DFT results

1. monoclinic zirconium oxide (P2₁/c, No. 14), Zr-site Ba: r²SCAN with HSE06 band edges + a polaron self-interaction correction (remark: the host's gap may be too narrow; the carriers probably lie mostly on the host's atoms) charge-state transition level (-/2-) referenced to the VBM 1.60 eV, charge-state transition level (-/2-) under the CBM 3.60 eV
2. Nb_W defect in freestanding single-layer 2H-WSe₂ at +4% biaxial strain: rev-vdW-DF2 (remark: such values missed their lab check) charge-state transition level (+/0) referenced to the VBM -0.26 eV, charge-state transition level (+/0) under the CBM 1.35 eV, vacuum-referenced (+1/0) charge transition level -5.68 eV, charge-state transition level (0/-) referenced to the VBM 0.44 eV, charge-state transition level (0/-) under the CBM 0.65 eV, vacuum-referenced (0/-1) charge transition level -4.98 eV
3. 4H-silicon carbide, interstitial Mo atom, in its lowest form at each charge: DD-r²SCAN (remark: the spin is unsure; not checked against measurements) charge-state transition level (2+/+) referenced to the VBM 0.97 eV, pressure derivative of the (+2/+1) level position above the valence-band maximum 1 meV/GPa, ∂(E_CBM − ε(+2/+1))/∂P 2 meV/GPa
4. 2H-molybdenum diselenide, Se-site Cl: HSE06 hybrid DFT (remark: not converged with the cell's size; this method missed its lab check) charge-state transition level (+/0) referenced to the VBM 0.92 eV, charge-state transition level (+/0) under the CBM 0.49 eV
5. HfZrO₄ (HZO) (P2₁, No. 4), O-site C, an ordered alloy, on the 2a site with 2 Zr + 2 Hf + 4 O neighbours at a mean 2.38 Å: G0W0@r²SCAN + r²SCAN relaxation energies (remark: the host's gap may be too narrow; not converged with the cell's size; not checked against measurements) charge-state transition level (3+/+) referenced to the VBM 2.97 eV, charge-state transition level (-/2-) referenced to the VBM 3.01 eV
6. B on S's site in free-standing monolayer 2H-WS2: rev-vdW-DF2 (remark: such values missed their lab check) charge-state transition level (+/0) referenced to the VBM -0.21 eV, charge-state transition level (+/0) under the CBM 2.07 eV, vacuum-referenced (+1/0) charge transition level -6.14 eV, charge-state transition level (0/-) referenced to the VBM 0.68 eV, charge-state transition level (0/-) under the CBM 1.18 eV, vacuum-referenced (0/-1) charge transition level -5.25 eV
7. HfO2 (Pca21), Ba on Hf's site: r²SCAN with HSE06 band edges + a polaron self-interaction correction (remark: a charge may not be stable; the host's gap may be too narrow; the carriers probably lie mostly on the host's atoms) charge-state transition level (-/2-) referenced to the VBM 1.65 eV, charge-state transition level (-/2-) under the CBM 4.44 eV
8. sinoite (disilicon dinitride oxide), interstitial Au atom: HSE06 hybrid DFT (remark: a lower state may be missing; spin-orbit coupling matters here, and is left out; the carriers may be the host's own; less sure for a partly filled d or f shell; the host's gap may be too narrow; this method missed its lab check) charge-state transition level (+/0) referenced to the VBM 3.70 eV, charge-state transition level (+/0) under the CBM 2.90 eV, charge-state transition level (0/-) referenced to the VBM 4.05 eV, charge-state transition level (0/-) under the CBM 2.55 eV